With DFT-r2SCAN, we obtain for BAs (F-43m) (in biaxial tension in (100), equal strains in the plane, free along its normal) a biaxial modulus in the linear elastic regime of 323 GPa.